compound, symmetry, method, result
PuLaCl6, P-6, r²SCAN+rVV10 shifted to the HSE06 gap, long-wavelength refractive index 1.85; ion-clamped dielectric constant 3.43; optical constant n at 589 nm 1.88; long-wavelength Δn 0.045; 589 nm birefringence 0.053; Abbe's number 41
TiGeTe3, Pnma, r²SCAN+rVV10, mean Ti Bader volume 11.1 Å3; mean Ge Bader volume 23.9 Å3; mean Te Bader volume 36.9 Å3
PtFe2MnN, P4/mmm, DFT (r2SCAN), N-site Vzz 0.13 ×10²¹ V/m²; asymmetry parameter of the electric field gradient at N 0.00; magnitude of e²qQ/h at the N site 0.065 MHz; highest-frequency N NQR line 0.049 MHz
CuRh5La8, I-4, DFT (r2SCAN), second-order elastic constant C16 -0.6 GPa
Zn3La, Cmcm, DFT (r2SCAN), second-order elastic constant C44 25.2 GPa; second-order elastic constant C55 17.4 GPa; second-order elastic constant C66 22.6 GPa
Ir2La2Ge, C2/c, DFT (r2SCAN), mean La Bader volume 21.3 Å3; mean Ir Bader volume 23.8 Å3; mean Ge Bader volume 20.3 Å3
BiGaIn, P21/m, r²SCAN+rVV10, indium 5s occupation number per atom 1.4; band center ε_5s − EF of occupied In states -4.82 eV; indium 5p occupation number per atom 1.6; gallium 4s occupation number per atom 1.4; band center ε_4s − EF of occupied Ga states -5.63 eV; gallium 4p occupation number per atom 1.9
RhSF, P21/c, DFT (r2SCAN), electron effective mass for density of states calculations 4.2 m_0; conduction-band effective DOS at 300 K 2.2e+20 cm^-3; splitting between the lowest and second-lowest conduction bands 0.06 eV; effective mass of holes 2.6 m_0; hole density-of-states effective mass 5.6 m_0; effective density of states at the valence band edge at 300 K 3.3e+20 cm^-3
Cr2TaO6, P-31m, r²SCAN+U, "CIE L* 50; CIELAB a* (+ red, − green) -1; yellowness (b*) -3; C* 3"
Sn3Pt4Sr2Sb, P-4m2, DFT (r2SCAN), theoretical E_gap 0.00 eV
SnRb2IBr5, I4mm, r²SCAN+rVV10, rate of change of the band gap with pressure -158 meV/GPa; theoretical ∂Eg/∂(ln V) 2.52 eV; theoretical derivative of the smallest direct gap with respect to ln V 2.52 eV; inverse volume compressibility 15.9 GPa
C14H12O10Pb2S2, P21/c, r²SCAN with spin–orbit coupling, SOC-induced valence-band spin splitting 0.00 meV; valence-band spin-splitting coefficient α 0.00 eV Å; CB spin splitting 0.00 meV; k-linear conduction-band spin-splitting coefficient 0.00 eV Å
Pd6Ag2B, Fm-3m, DFT (r2SCAN), theoretical E_gap 0.00 eV
LiGeBr3, R3c, r²SCAN+rVV10, theoretical E_gap 3.00 eV
RuNiFeV, Pmmm, DFT (r2SCAN), unscreened Drude plasma frequency ħω_p 4.95 eV; minimum Drude plasma frequency over polarization directions 4.68 eV; lowest plasmon energy ħω_pl 10.31 eV; solar energy absorption of an opaque layer 35 %; daylight transmittance of a 10 nm film 8 %; spectral width of the indefinite-permittivity range 0.00 eV
Mg2LiRbCl6, C2/c, r²SCAN+rVV10, me* at 2° from c 0.45 m_0; effective electron mass m*e (⊥ to that direction) 0.52 m_0
ZnNiSb2, P-3m1, DFT (r2SCAN), 400–700 nm absorption cross section per volume of a sphere in water in the small-particle limit 14 μm²/μm³; 700–1350 nm absorption cross section per volume of a sphere in water in the small-particle limit 3.0 μm²/μm³
Ir3Rh3Ta2, Pmmm, DFT (r2SCAN), 400–700 nm absorption cross section per volume of a sphere in water in the small-particle limit 6.0 μm²/μm³; 700–1350 nm absorption cross section per volume of a sphere in water in the small-particle limit 3.6 μm²/μm³
Os4YP12, Im-3, DFT (r2SCAN), 400–700 nm absorption cross section per volume of a sphere in water in the small-particle limit 6.6 μm²/μm³; 700–1350 nm absorption cross section per volume of a sphere in water in the small-particle limit 1.8 μm²/μm³
ScMn12, I-4m2, DFT (r2SCAN), mean Sc Bader volume 12.4 Å3; mean Mn Bader volume 15.6 Å3
V2Sr2OF10, Cmce, r²SCAN+U, formation energy per atom -3.49 eV per atom
Zn2HgRb2Cl6, P-1, r²SCAN+rVV10, average Rb Bader charge 0.87 e; average Hg Bader charge 0.01 e; average Zn Bader charge 1.16 e; average Cl Bader charge -0.68 e
Au9Ag2Mg, P4/mmm, DFT (r2SCAN), intraband plasma frequency 7.42 eV; rms band velocity at the Fermi level 11.5 ×10⁵ m/s; bulk resistivity × electron mean free path 10.6 ×10⁻¹⁶ Ω m²; smallest intraband plasma frequency 7.20 eV; Drude plasma energy (maximum over directions) 7.52 eV; ρ0λ along the best axis 10.4 ×10⁻¹⁶ Ω m²
Ba6PN2F3, C2/m, r²SCAN+rVV10 shifted to the HSE06 gap, "refractive index n for 589 nm light polarised almost normal to the a–b plane 2.58; refractive index along the b axis at 589 nm 2.78; n (λ = 589 nm, E at 6° to a) 2.84"
In2Au10Sr, Fmmm, DFT (r2SCAN), DOS(EF) (with SOC) 0.29 per eV per atom
Mn2PuGdAs2O2, P4mm, DFT (r2SCAN), 400–700 nm absorption cross section per volume of a sphere in water in the small-particle limit 8.8 μm²/μm³; 700–1350 nm absorption cross section per volume of a sphere in water in the small-particle limit 2.4 μm²/μm³
SrNi2As2, I4/mmm, DFT (r2SCAN), Sr-site Vzz -1.10 ×10²¹ V/m²; asymmetry parameter of the electric field gradient at Sr 0.00; magnitude of e²qQ/h at the Sr site 8.10 MHz; highest-frequency Sr NQR line 1.35 MHz; Ni-site Vzz 1.27 ×10²¹ V/m²; asymmetry parameter of the electric field gradient at Ni 0.00
SrHgGa2Cl8, R-3, r²SCAN+rVV10, cell volume per atom 28.3 Å3/atom
PuMnCsCl6, P312, hybrid DFT (HSE06), theoretical minimum direct energy gap 3.65 eV
LaAg5, P6/mmm, DFT (r2SCAN), formation energy per atom -0.16 eV per atom
CoPa6Cl15, Im-3m, r²SCAN+U+rVV10, size of the spin moment per cobalt atom with spin-orbit interaction included 0.15 μB; size of the spin moment per protactinium atom with spin-orbit interaction included 0.88 μB; net spin magnetisation including spin-orbit coupling 1.86 μB per formula unit
SnIr3Mg2, P-3m1, DFT (r2SCAN), interband contribution to ε2 at 0.5 eV 40; interband contribution to ε2 at 0.75 eV 16; interband contribution to ε2 at 1 eV 11; interband contribution to ε2 at 1.25 eV 14; interband contribution to ε2 at 1.5 eV 17; interband contribution to ε2 at 2 eV 17